DFT results

compound; symmetry; theory; result
ordered In0.5Al0.5P; P-4m2; r²SCAN; "shear modulus 41.8 GPa; Young's modulus 107 GPa; Poisson ratio 0.28; density 3.68 g/cm³; hydrostatic bulk modulus 79.1 GPa; universal anisotropy index 0.55"
Y4Mg3Rh2; P2/m; r²SCAN; "nearest neighbours (Y–Rh) 2.70 Å; nearest neighbours (Mg–Rh) 2.95 Å"
TlAgMgF6; P42nm; r²SCAN shifted to the HSE06 gap; "refractive index at 589 nm (across c) 1.66; refractive index at 589 nm (along c) 1.68"
YPd7Ge2; I4/mmm; r²SCAN; calculated band gap 0.0 eV
antiperovskite Sr3SnO; Pm-3m; r²SCAN+rVV10; "interband ε2 (0.5 eV) 7.9; interband ε2 (0.75 eV) 6.6; interband ε2 (1 eV) 7.0; interband ε2 (1.25 eV) 7.3; interband ε2 (1.5 eV) 7.5; interband ε2 (2 eV) 8.0"
TlNiPuCl6; P-31c; r²SCAN+U; largest spin moment within a sphere 4.72 μB
Rb3Ru2Br9; P63/mmc; r²SCAN+rVV10; "energy above hull 0.0 meV/atom; cohesive energy 3.21 eV/atom; density 4.71 g/cm³"
VFePt2; P4/mmm; r²SCAN; volume 14 Å³/atom